{"formula": "amorphous In-Ga-Zn-O (In:Ga:Zn = 1:4:1)", "case": "O atom (bonded to 3 Ga; 3.17 Å from the defect) at interstitial H (charge +1; as a hydroxyl; nearest metals In at 2.4 Å, Ga at 2.5 Å, Ga at 2.6 Å, Ga at 2.8 Å and Ga at 3.0 Å)", "xc": "HSE06 on r²SCAN geometries", "remark": "such values missed their lab check; a learned potential made the glass", "quadrupole coupling C_Q of ¹⁷O [MHz]": 6.08}
{"formula": "bare TiSi2 (C54) (001)", "case": "reaction MoOF4 → MoF4* + O* (with further changes of bonds), 1.57 nm² cell", "xc": "r²SCAN+rVV10", "remark": "not checked against measurements; a structure isn't fully relaxed; other bonds change too; the slab has a lower form", "reaction energy (from the separated reactants to the adsorbed products) [eV]": -4.90}
{"formula": "bare TiN(100)", "case": "bis(ethylcyclopentadienyl)ruthenium adsorbed on a full inhibitor layer of pivalic acid (bound by tBuCOOH → C5H9O2* + ½ H2; 3.9 per nm²), less one molecule per cell,, 1.78 nm² cell", "xc": "optB88-vdW//r²SCAN+rVV10", "remark": "not checked against measurements; its electronic state is in doubt", "molecular adsorption energy (negative if bound) [eV]": -0.77}
{"formula": "bond-breaking step that turns adsorbed SiH2F into adsorbed SiHF plus hydrogen adatom on Si/Ti-terminated Ti5Si3(0001)", "xc": "harmonic transition-state theory on RPBE//rev-vdW-DF2", "remark": "the program warned about an electronic state", "log10 of the forward rate constant in s⁻¹ (200 °C)": 5.4, "log10 of the forward rate constant in s⁻¹ (300 °C)": 6.7, "log10 of the forward rate constant in s⁻¹ (400 °C)": 7.7}